First-principles data

YSc3Zn4 (P4/mmm) was studied in SevenNet-0 (machine-learned potential), where its heat of formation equals -0.38 eV/atom.

Within PBEsol, BaMgZn (P4/nmm) (remark: doubtful: the average over energy may be far from the value at the Fermi level itself, and can even change the other way) is found to have a near-Fermi-level density of states (DOS, window half-width ≈ 0.2 eV) of 0.801 states/eV per atom.

intermetallic MgScCu₄ (F4̄3m) (-2% uniaxial strain parallel to [111]) was studied in HSE06, where its near-Fermi-level density of states (DOS, window half-width ≈ 0.2 eV) equals 0.422 states/eV per atom, its strain-induced change in total energy equals 3.012 meV atom⁻¹ and its σ (uniaxial, tension positive) equals -3.292 GPa.

MgSc2HfN4 (P2/m) was studied in r2SCAN, where its volume per atom equals 11.2 Å^3/atom.

Cs3 O2 S2 Ta1 (Imm2) was studied in PET-OMat-S (machine-learned potential) (remark: without LO-TO splitting), where its ω_max(Γ) equals 806 cm-1.

Within PBEsol, alpha-B (R3̄m) is found to have a calculated bandgap energy of 1.33 eV. Experimentally, B (β-rhombohedral, R-3m) has a band gap of 1.5 eV (approximate).

Within WC, double perovskite Cs₂NaScBr₆ is found to have a calculated bandgap energy of 3.12 eV.

Within SevenNet-l3i5 (machine-learned potential), Sr2AlNbO6 (Fm-3m) is found to have a heat of formation of -2.95 eV/atom.

Ge1 S3 Sn1 Te1 (P3m1) was studied in LDA, where its near-Fermi-level density of states (DOS, window half-width ≈ 0.2 eV) equals 0.312 states/eV per atom.

Within PBEsol, Mg2ZrS4 (C2/m) (remark: doubtful) is found to have an electron effective mass m* of 0.68 mₑ.

P1 S2 Sc1 (C2/c) was studied in r2SCAN, where its average of the 2 shortest interatomic distances from the P site equals 2.180 angstrom.

Within WC, intermetallic NbAgCo₃Ni (R3m) (under biaxial strain of +1.5% in the (0001) plane) is found to have a calculated bandgap energy of 0.00 eV.